According to r2SCAN with HSE06 band edges, the point defect V_Cu in CuMgAs in #129 (in the growth that favours it most) (remark: Its formation energy is below zero at every Fermi level, so either the crystal takes up this defect in bulk, or a competing phase that would limit it isn't listed) has an energy of defect formation with the Fermi level at the gap centre of -0.36 eV.